Computed values

We ran r2SCAN+rVV10 on a 2D slab of Ge2Sb2S5 (two layers, turned 180°, S over S) and found that its ionization potential is 5.5 eV.
We ran r2SCAN+D3(BJ) on a 2D slab of WSTe (two layers, turned 180°, S over W) (remark: doubtful) and found that its ionization potential is 3.1 eV.
We ran HSE06@PBE on a 2D slab of Sb2SeTe2 (two layers, turned 180°, Te over Se) (remark: doubtful) and found that its ionization potential is 5.4 eV.
When a 2D slab of ordered In0.5Ga0.5S is calculated with DFT (LDA) (remark: doubtful), the ionization potential is 6.4 eV.
We ran HSE06+D3(BJ) on a sheet of BiSbSe3 (two layers, turned 180°, Se over Se) (remark: doubtful) and found that its ionization potential is 5.7 eV.
When a 2D slab of MoSe2 (two layers, turned 180°, Se over a hollow) is calculated with PBE+D2, the ionization potential is 5.1 eV.
When a 2D slab of Bi2SeTe2 (two layers, parallel, Te over Bi) is calculated with PBE+D3, the ionization potential is 5.1 eV.
We ran DFT-HSE06 on a 2D slab of PbSe (remark: doubtful) and found that its ionization potential is 7.0 eV.
When a sheet of Sb2Se3 is calculated with r2SCAN+D3(BJ), the ionization potential is 5.6 eV.
We ran revTPSS on a 2D slab of BP (two layers, turned 180°, B over B) and found that its ionization potential is 5.2 eV.
When a 2D slab of GaS (two layers, parallel, S over S) is calculated with PBE+D3(BJ), the ionization potential is 6.0 eV.
We ran r2SCAN+rVV10 on a 2D slab of MoTe2 and found that its ionization potential is 5.0 eV.